We ran ωB97M-V/SMD//B3LYP-D4 on the first transition state in the aqueous cleavage of the Si-Si bond of Si(BH3⁻)(SiH3)(OH)-SiH3 (a cluster model of silicon with boron) by HF2⁻ (3 further explicit waters, etchant at 1 mol/L, direct path with no adduct; at this point: Si-F forms and Si-Si breaks) (remark: continuum solvation is poor at so high a charge) and found that its Wiberg bond index (WBI) for the Si-Si bond to the departing group is 0.24, its IAO partial charge of the central Si is 1.11 e, its intrinsic atomic orbital (IAO) charge of the departing silicon is -0.23 e and its Wiberg bond index of the forming Si–F bond is 0.47.
We ran ωB97M-V/SMD//B3LYP-D4 on aqueous Si(OH)-Si at a corner of a ten-atom cage cut from silicon and capped with H, as on a (111) face (prior to attack on the bond marked by the dash) and found that its Wiberg bond index (WBI) for the Si-Si bond to the departing group is 0.97, its IAO partial charge of the central Si is 0.55 e, its intrinsic atomic orbital (IAO) charge of the departing silicon is 0.21 e, its E(HOMO) is -9.051 eV and its LUMO energy (may be a diffuse state) is 0.163 eV.
When the third transition state in the aqueous oxidation of the Si-Si bond of SiH2(OH)-Si(GeH3)3 (a cluster model of SiGe) by H2O2 (3 further explicit waters, etchant at 1 mol/L, multistep oxidation; at this point: Si-O forms, Si-Si breaks, O-O breaks and 2 H transfers) is calculated with ωB97M-V/SMD//B3LYP-D4, the Wiberg bond index (WBI) for the Si-Si bond to the departing group is 0.65, the IAO partial charge of the central Si is 1.03 e and the intrinsic atomic orbital (IAO) charge of the departing silicon is -0.04 e.
We ran ωB97M-V/SMD//B3LYP-D4 on the first transition state in the aqueous cleavage of the Si-Si bond of SiH2(OH)-Si(GeH3)3 (a cluster model of SiGe) by HF2⁻ (3 further explicit waters, etchant at 1 mol/L, associative path; at this point: Si-F forms) and found that its Wiberg bond index (WBI) for the Si-Si bond to the departing group is 0.93, its IAO partial charge of the central Si is 0.92 e, its intrinsic atomic orbital (IAO) charge of the departing silicon is -0.08 e and its Wiberg bond index of the forming Si–F bond is 0.15.
When the second transition state in the aqueous cleavage of the Si-Si bond of SiH2(OH)-SiH2F (a cluster model of silicon) by water (3 further explicit waters, in pure water, associative path; at this point: Si-Si breaks and 2 H transfers) is calculated with ωB97M-V/SMD//B3LYP-D4, the Wiberg bond index (WBI) for the Si-Si bond to the departing group is 0.31, the IAO partial charge of the central Si is 1.26 e and the intrinsic atomic orbital (IAO) charge of the departing silicon is 0.30 e.
When the first transition state in the aqueous oxidation of the Si-Si bond of SiH(OH)-Si on an edge of a ten-atom cage cut from silicon and capped with H, as on a (100) face (a cluster model of silicon) by peracetic acid (3 further explicit waters, etchant at 1 mol/L, multistep oxidation; at this point: Si-O forms and 3 H transfers) is calculated with ωB97M-V/SMD//B3LYP-D4, the Wiberg bond index (WBI) for the Si-Si bond to the departing group is 0.91, the IAO partial charge of the central Si is 0.82 e, the intrinsic atomic orbital (IAO) charge of the departing silicon is -0.01 e and the Wiberg bond index of the forming Si–O bond is 0.36.
We ran ωB97M-V/SMD//B3LYP-D4 on the first transition state in the aqueous oxidation of the Si-Si bond of SiF2-Si on an edge of a ten-atom cage cut from silicon and capped with H, as on a (100) face (a cluster model of silicon) by H2O2 (3 further explicit waters, etchant at 1 mol/L, multistep oxidation; at this point: Si-O forms and H transfer) and found that its Wiberg bond index (WBI) for the Si-Si bond to the departing group is 0.90, its IAO partial charge of the central Si is 1.19 e, its intrinsic atomic orbital (IAO) charge of the departing silicon is -0.04 e and its Wiberg bond index of the forming Si–O bond is 0.35.
We ran ωB97M-V/SMD//B3LYP-D4 on the first transition state in the aqueous oxidation of the Si-Si bond of SiF3-Si(SiH3)3 (a cluster model of silicon) by peracetic acid (3 further explicit waters, etchant at 1 mol/L, multistep oxidation; at this point: Si-O forms and H transfer) and found that its Wiberg bond index (WBI) for the Si-Si bond to the departing group is 0.90, its IAO partial charge of the central Si is 1.68 e, its intrinsic atomic orbital (IAO) charge of the departing silicon is -0.27 e and its Wiberg bond index of the forming Si–O bond is 0.27.